Computed values

wurtzite GaN, calcium–manganese defect pair (Ca_Ga–Mn_Ga), spin state with total moment 2 μB for defect charge +1 and 3 μB for defect charge 0
functional: HISS
remark: from an extrapolated curve; such barriers missed their lab check, and real ones can be far lower
classical electron capture barrier at charge +1 from the configuration coordinate diagram: 1.75 eV

MgO in Fm-3m, Ni on Mg's site, net spin 2 μB at charge 0 and 1 μB at charge -1
functional: DD-r²SCAN
remark: such barriers missed their lab check, and real ones can be far lower
classical electron capture barrier at charge 0 from the configuration coordinate diagram: 0.00 eV
Marcus barrier for conduction-band electron capture by the 0 charge state: 0.00 eV

baddeleyite-type HfO2, carbon–vacancy defect pair (C_O–V_O), 3-fold Hf-coordinated O site (mean distance 2.08 Å) and 3-fold Hf-coordinated O site (mean distance 2.08 Å), total magnetic moment 1 μB for q = +3 and 0 μB for q = +2, metastable configuration for q = +2
functional: HISS
remark: it has rearranged away from the named sites; one charge is never the lowest (negative U); the host also self-traps holes; from an extrapolated curve; such barriers missed their lab check, and real ones can be far lower
E_b,p (classical, CC diagram, q = +2 before capture): 0.97 eV

β-Ga2O3, sulfur–hydrogen defect pair (S_O–H_i), on O bonded to 3 Ga at 1.91 Å on average, magnetization 1 μB per cell at charge +2 and 0 μB per cell at charge +1
functional: DD-r²SCAN
remark: one charge is never the lowest (negative U); the pair isn't bound at some charges; such barriers missed their lab check, and real ones can be far lower
classical electron capture barrier at charge +2 from the configuration coordinate diagram: 2.03 eV
Marcus barrier for conduction-band electron capture by the +2 charge state: 2.16 eV

C-type Y2O3, antimony atom occupying an yttrium lattice site (Sb_Y), on Y bonded to 6 O at 2.28 Å on average, magnetization 1 μB per cell at charge -3 and 0 μB per cell at charge -4
functional: DD-r²SCAN
remark: it has rearranged away from the named sites; one charge is never the lowest (negative U); the same atoms are lower as another defect; such barriers missed their lab check, and real ones can be far lower
classical electron capture barrier at charge -3 from the configuration coordinate diagram: 0.00 eV
Marcus barrier for conduction-band electron capture by the -3 charge state: 0.00 eV

HfZrO4 in Pc, interstitial N, net spin 0 μB at charge +3 and 1 μB at charge +2, in a metastable form at charge +3
functional: DD-r²SCAN
remark: the host also self-traps holes; such barriers missed their lab check, and real ones can be far lower
E_b,p (classical, CC diagram, q = +2 before capture): 0.00 eV
Marcus barrier for valence-band hole capture by the +2 charge state: 0.00 eV

InGaZnO4 in #10, tungsten–zinc defect pair (W_In–Zn_Ga), ordered-cation cell, In site, coordination number 6 (O), d_avg = 2.19 Å, M = 0 μB (q = +2), M = 1 μB (q = +1)
functional: HISS
remark: such barriers missed their lab check, and real ones can be far lower
classical electron capture barrier at charge +2 from the configuration coordinate diagram: 0.00 eV
Marcus barrier for conduction-band electron capture by the +2 charge state: 0.00 eV
E_b,p (classical, CC diagram, q = +1 before capture): 1.00 eV
Marcus barrier for valence-band hole capture by the +1 charge state: 0.41 eV

monoclinic ZrO2, interstitial zirconium (Zr_i), spin state with total moment 0 μB for defect charge +4 and 1 μB for defect charge +3
functional: DD-r²SCAN
remark: an unsure charge correction; from an extrapolated curve; such barriers missed their lab check, and real ones can be far lower
classical electron capture barrier at charge +4 from the configuration coordinate diagram: 1.04 eV

theta-Al2O3, oxygen-site vacancy (V_O), 3-fold Al-coordinated O site, mean distance 1.83 Å, total magnetic moment 1 μB for q = +1 and 0 μB for q = 0, metastable configuration for q = 0
functional: DD-r²SCAN
remark: one charge is never the lowest (negative U); such barriers missed their lab check, and real ones can be far lower
classical electron capture barrier at charge +1 from the configuration coordinate diagram: 1.13 eV
Marcus barrier for conduction-band electron capture by the +1 charge state: 0.83 eV
E_b,p (classical, CC diagram, q = 0 before capture): 1.37 eV
Marcus barrier for valence-band hole capture by the 0 charge state: 1.37 eV

zinc-blende GaAs in #216, tellurium–vacancy defect pair (Te_As–V_Ga), spin state with total moment 1 μB for defect charge -1 and 0 μB for defect charge -2
functional: HISS
remark: the carrier changes its orbital on the way; from an extrapolated curve; such barriers missed their lab check, and real ones can be far lower
classical electron capture barrier at charge -1 from the configuration coordinate diagram: 0.28 eV

diamond-cubic Ge in #227, vacancy–lithium defect pair (V_Ge–Li_i), spin state with total moment 1 μB for defect charge -2 and 0 μB for defect charge -3
functional: DFT (r2SCAN)
remark: less sure for a partly filled level; the carrier changes its orbital on the way; depends on the cell's size; such barriers missed their lab check, and real ones can be far lower
classical electron capture barrier at charge -2 from the configuration coordinate diagram: 0.00 eV
Marcus barrier for conduction-band electron capture by the -2 charge state: 0.01 eV
Marcus barrier for valence-band hole capture by the -3 charge state: 0.84 eV

3C-GaP, palladium atom occupying a gallium lattice site (Pd_Ga), spin state with total moment 3 μB for defect charge 0 and 2 μB for defect charge -1
functional: DFT (r2SCAN)
remark: the spin is unsure; from an extrapolated curve; such barriers missed their lab check, and real ones can be far lower
classical electron capture barrier at charge 0 from the configuration coordinate diagram: 2.09 eV
E_b,p (classical, CC diagram, q = -1 before capture): 0.35 eV